DFT results

[r²SCAN] MgV2F6 (space group C2/m): highest magnetic moment on any atom = 2.25 Bohr magnetons, μ0M = 0.00 T, energy change from FM to the most stable non-FM ordering = -26 meV per magnetic atom
[r2SCAN+U] Co3Mn7O11 (space group P2_1) (remark: the magnetic order is undecided): highest magnetic moment on any atom = 4.03 Bohr magnetons, μ0M = 0.27 T, energy change from FM to the most stable non-FM ordering = -92 meV per magnetic atom
[r²SCAN] cubic Laves phase LuCo2: highest magnetic moment on any atom = 1.51 Bohr magnetons, μ0M = 0.58 T, absolute value of the spin polarization at EF = 70 %, energy change from FM to the most stable non-FM ordering = 62 meV per magnetic atom
[r2SCAN+U] spinel MnRh2O4: highest magnetic moment on any atom = 4.04 Bohr magnetons, μ0M = 0.00 T, energy change from FM to the most stable non-FM ordering = -10 meV per magnetic atom
[r2SCAN+U] FeAl2(PO4)3 (space group R3c): highest magnetic moment on any atom = 3.93 Bohr magnetons, μ0M = 0.00 T, energy change from FM to the most stable non-FM ordering = -19.3 meV per magnetic atom
[r²SCAN] tantalum dioxide (space group Fm-3m): highest magnetic moment on any atom = 0.50 Bohr magnetons, μ0M = 0.38 T, absolute value of the spin polarization at EF = 100 %, energy change from FM to the most stable non-FM ordering = 11 meV per magnetic atom
[r²SCAN] La7Ti8O24 (space group R32) (remark: the magnetic order is undecided): highest magnetic moment on any atom = 0.41 Bohr magnetons, μ0M = 0.12 T, absolute value of the spin polarization at EF = 85 %, energy change from FM to the most stable non-FM ordering = 1 meV per magnetic atom
[r²SCAN] Ba3LaTi4O12 (space group P6_3/mmc) (remark: the magnetic order is undecided): highest magnetic moment on any atom = 0.23 Bohr magnetons, μ0M = 0.04 T, absolute value of the spin polarization at EF = 62 %, energy change from FM to the most stable non-FM ordering = 0.0 meV per magnetic atom
[r2SCAN+rVV10] Nb3Ag (space group Pm-3n) (remark: the magnetic order is undecided): highest magnetic moment on any atom = 0.14 Bohr magnetons, μ0M = 0.11 T, absolute value of the spin polarization at EF = 9 %, energy change from FM to the most stable non-FM ordering = 3 meV per magnetic atom
[r²SCAN] CrBO3 (space group R-3c): highest magnetic moment on any atom = 2.44 Bohr magnetons, μ0M = 0.00 T, energy change from FM to the most stable non-FM ordering = -3 meV per magnetic atom
[r2SCAN+U] Mn17Fe13O40 (space group P-1): highest magnetic moment on any atom = 3.97 Bohr magnetons, μ0M = 0.19 T, energy change from FM to the most stable non-FM ordering = -125 meV per magnetic atom
[r²SCAN] Gd2YH3O3 (space group Imm2): highest magnetic moment on any atom = 6.86 Bohr magnetons, μ0M = 0.00 T, energy change from FM to the most stable non-FM ordering = -4 meV per magnetic atom
[r²SCAN] HfNb3V7Mo (space group R3m): highest magnetic moment on any atom = 0.11 Bohr magnetons, μ0M = 0.06 T, absolute value of the spin polarization at EF = 13 %
[r2SCAN+U] Pb2Mn2Si2O9 (space group Pca21): highest magnetic moment on any atom = 3.33 Bohr magnetons, μ0M = 0.00 T, energy change from FM to the most stable non-FM ordering = -3 meV per magnetic atom
[r2SCAN+U] TiW18O38 (space group C2) (remark: the magnetic order is undecided): highest magnetic moment on any atom = 1.03 Bohr magnetons, μ0M = 0.63 T, absolute value of the spin polarization at EF = 100 %, energy change from FM to the most stable non-FM ordering = 3 meV per magnetic atom
[r²SCAN] A15 niobium-tin (space group Pm-3n) (remark: the magnetic order is undecided): highest magnetic moment on any atom = 0.10 Bohr magnetons, μ0M = 0.08 T, absolute value of the spin polarization at EF = 19 %, energy change from FM to the most stable non-FM ordering = 2 meV per magnetic atom